Computed values

With LAK on r²SCAN geometries, we obtain for an In atom (neighbours O at 2.05, 2.07, 2.15 and 2.18 Å; nearest metal In at 3.14 Å; 5.0 Å from the defect) at an O vacancy holding one H (charge 0; as H on metal; the missing O was bonded to 1 In and 2 Zn; nearest metals Zn at 1.8 Å, Zn at 2.0 Å, In at 2.1 Å, In at 3.2 Å and Zn at 3.3 Å) in amorphous In-Zn oxide (In:Zn = 1:2) (remark: not checked against measurements; a learned potential made the glass; it may ionize in a larger cell; the isotropic part lacks core polarization; this form is never the stable one in HSE06) an isotropic ¹¹⁵In hyperfine coupling of 1422 MHz, a principal ¹¹⁵In hyperfine value (smallest in size) of 1367 MHz, a principal ¹¹⁵In hyperfine value (middle in size) of 1372 MHz and a principal ¹¹⁵In hyperfine value (largest in size) of 1528 MHz.
With r2SCAN, we obtain for an In atom (neighbours O at 2.03, 2.07, 2.10, 2.22 and 2.35 Å; H at 2.42 Å; nearest metal Zn at 3.18 Å; 2.42 Å from the defect) at interstitial H (charge 0; as H on metal; nearest metals Zn at 1.6 Å, Zn at 1.9 Å, In at 2.4 Å, Zn at 3.1 Å and Zn at 3.2 Å) in amorphous In-Zn oxide (In:Zn = 1:1) (remark: a learned potential made the glass; the structure isn't a minimum in HSE06; this method's Ga and In couplings were 30 to 70% too small in two measured radicals; the isotropic part lacks core polarization; this form is never the stable one in HSE06) an isotropic ¹¹⁵In hyperfine coupling of -70.0 MHz, a principal ¹¹⁵In hyperfine value (smallest in size) of -67.0 MHz, a principal ¹¹⁵In hyperfine value (middle in size) of -71.0 MHz and a principal ¹¹⁵In hyperfine value (largest in size) of -72.0 MHz.
With r2SCAN, we obtain for an In atom (neighbours O at 2.04, 2.11, 2.14, 2.20 and 2.25 Å; nearest metal Zn at 3.06 Å; 4.73 Å from the defect) at an O vacancy (charge +1; the missing O was bonded to 1 In, 1 Ga and 2 Zn; nearest metals Zn at 1.9 Å, Zn at 1.9 Å, Ga at 2.0 Å, In at 2.4 Å and In at 3.3 Å) in a-InGaZnO (In:Ga:Zn = 2:3:1) (remark: not checked against measurements; a learned potential made the glass; the structure isn't a minimum in HSE06; this method's Ga and In couplings were 30 to 70% too small in two measured radicals; the isotropic part lacks core polarization; this form is never the stable one in HSE06) an isotropic ¹¹⁵In hyperfine coupling of 58.2 MHz, a principal ¹¹⁵In hyperfine value (smallest in size) of 57.8 MHz, a principal ¹¹⁵In hyperfine value (middle in size) of 58.0 MHz and a principal ¹¹⁵In hyperfine value (largest in size) of 58.9 MHz.
Calculations on an In atom (neighbours O at 2.03, 2.07, 2.12, 2.19 and 2.27 Å; nearest metal Zn at 2.98 Å; 4.43 Å from the defect) at interstitial H (charge 0; as H on metal; nearest metals Zn at 1.6 Å, Ga at 3.5 Å, Ga at 4.1 Å, Ga at 4.2 Å and In at 4.4 Å) in a-InGaZnO<sub>4</sub> at a low density of 4.75 g/cm³ with HSE06 on r²SCAN geometries (remark: a learned potential made the glass; this method's Ga and In couplings were 30 to 70% too small in two measured radicals; the isotropic part lacks core polarization; this form is never the stable one in HSE06) yield an isotropic ¹¹⁵In hyperfine coupling of -57.1 MHz, a principal ¹¹⁵In hyperfine value (smallest in size) of -52.7 MHz, a principal ¹¹⁵In hyperfine value (middle in size) of -59.0 MHz and a principal ¹¹⁵In hyperfine value (largest in size) of -59.6 MHz.
With HSE06 on r²SCAN geometries, we obtain for an In atom (neighbours O at 2.08, 2.09, 2.14, 2.22 and 2.23 Å; nearest metal Zn at 3.04 Å; 4.62 Å from the defect) at an O vacancy holding two H (charge +1; as H2; the missing O was bonded to 2 In and 2 Zn; nearest metals In at 2.1 Å, Zn at 2.3 Å, In at 2.6 Å, Zn at 3.0 Å and Ga at 3.4 Å) in a-InGaZnO (In:Ga:Zn = 1:1:2) (remark: not checked against measurements; a learned potential made the glass; it may ionize in a larger cell; this method's Ga and In couplings were 30 to 70% too small in two measured radicals; the isotropic part lacks core polarization; this form is never the stable one in HSE06) an isotropic ¹¹⁵In hyperfine coupling of 94.0 MHz, a principal ¹¹⁵In hyperfine value (smallest in size) of 93.0 MHz, a principal ¹¹⁵In hyperfine value (middle in size) of 93.0 MHz and a principal ¹¹⁵In hyperfine value (largest in size) of 95.0 MHz.
Calculations on an In atom (neighbours O at 2.05, 2.08, 2.11, 2.17 and 2.26 Å; nearest metal Zn at 3.23 Å; 4.68 Å from the defect) at an O vacancy (charge +1; the missing O was bonded to 1 In, 1 Ga and 1 Zn; nearest metals Ga at 1.6 Å, Zn at 1.7 Å, In at 2.3 Å, Zn at 3.4 Å and In at 3.5 Å) in a-InGaZnO (In:Ga:Zn = 5:1:3) with HSE06 on r²SCAN geometries (remark: not checked against measurements; a learned potential made the glass; it may ionize in a larger cell; this method's Ga and In couplings were 30 to 70% too small in two measured radicals; the isotropic part lacks core polarization; this form is never the stable one in HSE06) yield an isotropic ¹¹⁵In hyperfine coupling of 103 MHz, a principal ¹¹⁵In hyperfine value (smallest in size) of 97.0 MHz, a principal ¹¹⁵In hyperfine value (middle in size) of 98.0 MHz and a principal ¹¹⁵In hyperfine value (largest in size) of 112 MHz.
Calculations on an In atom (neighbours O at 2.09, 2.09, 2.11, 2.24, 2.30 and 2.51 Å; nearest metal Zn at 3.23 Å; 2.45 Å from the defect) at interstitial H (charge 0; as H on metal; nearest metals Zn at 1.7 Å, In at 2.5 Å, In at 2.7 Å, Zn at 2.9 Å and In at 3.1 Å) in a-InGaZnO (In:Ga:Zn = 4:1:1) with HSE06 on r²SCAN geometries (remark: a learned potential made the glass; the structure isn't a minimum in HSE06; this method's Ga and In couplings were 30 to 70% too small in two measured radicals; the isotropic part lacks core polarization; this form is never the stable one in HSE06) yield an isotropic ¹¹⁵In hyperfine coupling of -108 MHz, a principal ¹¹⁵In hyperfine value (smallest in size) of -105 MHz, a principal ¹¹⁵In hyperfine value (middle in size) of -108 MHz and a principal ¹¹⁵In hyperfine value (largest in size) of -112 MHz.
Calculations on an In atom (neighbours O at 2.03, 2.03, 2.15 and 2.24 Å; nearest metal Zn at 3.01 Å; 2.07 Å from the defect) at an O vacancy (charge +1; the missing O was bonded to 1 In, 1 Ga and 1 Zn; nearest metals Ga at 1.7 Å, Zn at 2.0 Å, In at 2.1 Å, In at 3.3 Å and Zn at 3.4 Å) in a-InGaZnO (In:Ga:Zn = 2:1:2) with LAK on r²SCAN geometries (remark: not checked against measurements; a learned potential made the glass; the structure isn't a minimum in HSE06; the isotropic part lacks core polarization; this form is never the stable one in HSE06) yield an isotropic ¹¹⁵In hyperfine coupling of 115 MHz, a principal ¹¹⁵In hyperfine value (smallest in size) of 81.0 MHz, a principal ¹¹⁵In hyperfine value (middle in size) of 85.0 MHz and a principal ¹¹⁵In hyperfine value (largest in size) of 178 MHz.
Calculations on an In atom (neighbours O at 2.05, 2.11, 2.13 and 2.19 Å; nearest metal Zn at 2.73 Å; 2.05 Å from the defect) at an O vacancy (charge +1; the missing O was bonded to 2 In and 2 Zn; nearest metals Zn at 2.0 Å, In at 2.0 Å, In at 2.1 Å, Zn at 2.2 Å and Zn at 3.1 Å) in a-InGaZnO (In:Ga:Zn = 5:1:6) with r2SCAN (remark: not checked against measurements; a learned potential made the glass; it may ionize in a larger cell; this method's Ga and In couplings were 30 to 70% too small in two measured radicals; the isotropic part lacks core polarization; this form is never the stable one in HSE06) yield an isotropic ¹¹⁵In hyperfine coupling of 1313 MHz, a principal ¹¹⁵In hyperfine value (smallest in size) of 1262 MHz, a principal ¹¹⁵In hyperfine value (middle in size) of 1270 MHz and a principal ¹¹⁵In hyperfine value (largest in size) of 1406 MHz.
Calculations on an In atom (neighbours O at 2.07, 2.14, 2.28 and 2.29 Å; nearest metal In at 2.98 Å; 1.96 Å from the defect) with the most spin in its sphere at an O vacancy (charge +1; the missing O was bonded to 3 In and 1 Ga; nearest metals In at 2.0 Å, In at 2.2 Å, In at 2.3 Å, Ga at 2.9 Å and Zn at 3.2 Å) in a-InGaZnO (In:Ga:Zn = 3:1:2) with r2SCAN (remark: not checked against measurements; a learned potential made the glass; this method's Ga and In couplings were 30 to 70% too small in two measured radicals; the isotropic part lacks core polarization; this form is never the stable one in HSE06) yield an isotropic ¹¹⁵In hyperfine coupling of 2495 MHz, a principal ¹¹⁵In hyperfine value (smallest in size) of 2430 MHz, a principal ¹¹⁵In hyperfine value (middle in size) of 2431 MHz and a principal ¹¹⁵In hyperfine value (largest in size) of 2623 MHz.
Calculations on an In atom (neighbours O at 2.07, 2.14, 2.18, 2.20, 2.32 and 2.52 Å; nearest metal Ga at 3.00 Å; 4.19 Å from the defect) at an O vacancy (charge +1; the missing O was bonded to 1 In and 3 Ga; nearest metals In at 2.0 Å, Ga at 2.1 Å, Ga at 2.2 Å, Ga at 2.4 Å and Ga at 3.1 Å) in indium gallium oxide (amorphous, 1 In per 2 Ga) with HSE06 on r²SCAN geometries (remark: not checked against measurements; a learned potential made the glass; this method's Ga and In couplings were 30 to 70% too small in two measured radicals; the isotropic part lacks core polarization; this form is never the stable one in HSE06) yield an isotropic ¹¹⁵In hyperfine coupling of 94.0 MHz, a principal ¹¹⁵In hyperfine value (smallest in size) of 91.0 MHz, a principal ¹¹⁵In hyperfine value (middle in size) of 92.0 MHz and a principal ¹¹⁵In hyperfine value (largest in size) of 99.0 MHz.
Calculations on an In atom (neighbours O at 2.16, 2.18, 2.19, 2.20, 2.24 and 2.45 Å; nearest metal Zn at 2.96 Å; 4.02 Å from the defect) at an O vacancy (charge +1; the missing O was bonded to 1 In and 3 Zn; nearest metals Zn at 1.6 Å, In at 2.1 Å, Zn at 2.1 Å, Zn at 2.5 Å and Zn at 3.1 Å) in indium zinc oxide (amorphous, 1 In per 3 Zn) with LAK on r²SCAN geometries (remark: not checked against measurements; a learned potential made the glass; it may ionize in a larger cell; the isotropic part lacks core polarization; this form is never the stable one in HSE06) yield an isotropic ¹¹⁵In hyperfine coupling of 85.0 MHz, a principal ¹¹⁵In hyperfine value (smallest in size) of 84.0 MHz, a principal ¹¹⁵In hyperfine value (middle in size) of 85.0 MHz and a principal ¹¹⁵In hyperfine value (largest in size) of 86.0 MHz.
With r2SCAN, we obtain for an In atom (neighbours O at 2.06, 2.10, 2.11, 2.12 and 2.17 Å; nearest metal Zn at 3.05 Å; 4.15 Å from the defect) at an O vacancy holding two H (charge +1; as two H on metals; the missing O was bonded to 3 In and 1 Zn; nearest metals In at 2.2 Å, In at 2.2 Å, In at 2.5 Å, Zn at 2.6 Å and In at 3.3 Å) in indium zinc oxide (amorphous, 2 In per 1 Zn) (remark: a learned potential made the glass; the structure isn't a minimum in HSE06; this method's Ga and In couplings were 30 to 70% too small in two measured radicals; the isotropic part lacks core polarization; this form is never the stable one in HSE06) an isotropic ¹¹⁵In hyperfine coupling of -59.1 MHz, a principal ¹¹⁵In hyperfine value (smallest in size) of -56.8 MHz, a principal ¹¹⁵In hyperfine value (middle in size) of -59.8 MHz and a principal ¹¹⁵In hyperfine value (largest in size) of -60.6 MHz.
With r2SCAN, we obtain for an In atom (neighbours O at 2.09, 2.10, 2.11, 2.17 and 2.21 Å; nearest metal Zn at 2.93 Å; 4.61 Å from the defect) at interstitial H (charge 0; as H on metal; nearest metals Zn at 1.7 Å, Zn at 1.8 Å, Zn at 2.9 Å, Zn at 3.2 Å and Zn at 3.2 Å) in indium zinc oxide (amorphous, 1 In per 5 Zn) (remark: a learned potential made the glass; this method's Ga and In couplings were 30 to 70% too small in two measured radicals; the isotropic part lacks core polarization; this form is never the stable one in HSE06) an isotropic ¹¹⁵In hyperfine coupling of -47.2 MHz, a principal ¹¹⁵In hyperfine value (smallest in size) of -43.7 MHz, a principal ¹¹⁵In hyperfine value (middle in size) of -48.4 MHz and a principal ¹¹⁵In hyperfine value (largest in size) of -49.6 MHz.
With HSE06 on r²SCAN geometries, we obtain for an In atom (neighbours O at 2.16, 2.17, 2.20, 2.21, 2.28 and 2.29 Å; nearest metal Zn at 3.09 Å; 4.8 Å from the defect) at an O vacancy (charge +1; the missing O was bonded to 1 Ga and 2 Zn; nearest metals Ga at 1.8 Å, Zn at 2.0 Å, Zn at 2.8 Å, Zn at 3.0 Å and Zn at 3.3 Å) in amorphous In-Ga-Zn oxide (In:Ga:Zn = 2:1:1) (remark: not checked against measurements; a learned potential made the glass; this method's Ga and In couplings were 30 to 70% too small in two measured radicals; the isotropic part lacks core polarization; this form is never the stable one in HSE06) an isotropic ¹¹⁵In hyperfine coupling of 26.7 MHz, a principal ¹¹⁵In hyperfine value (smallest in size) of 25.1 MHz, a principal ¹¹⁵In hyperfine value (middle in size) of 25.4 MHz and a principal ¹¹⁵In hyperfine value (largest in size) of 29.6 MHz.
With r2SCAN, we obtain for an In atom (neighbours O at 2.04, 2.07 and 2.20 Å; nearest metal Ga at 3.03 Å; 1.58 Å from the defect) with the most spin in its sphere at an O vacancy holding one H (charge 0; as H on metal; the missing O was bonded to 1 In and 2 Ga; nearest metals In at 1.6 Å, Ga at 2.0 Å, Ga at 2.7 Å, Ga at 3.5 Å and In at 3.7 Å) in indium gallium oxide (amorphous, 1 In per 1 Ga) (remark: not checked against measurements; a learned potential made the glass; this method's Ga and In couplings were 30 to 70% too small in two measured radicals; the isotropic part lacks core polarization; this form is never the stable one in HSE06) an isotropic ¹¹⁵In hyperfine coupling of 4876 MHz, a principal ¹¹⁵In hyperfine value (smallest in size) of 4763 MHz, a principal ¹¹⁵In hyperfine value (middle in size) of 4766 MHz and a principal ¹¹⁵In hyperfine value (largest in size) of 5099 MHz.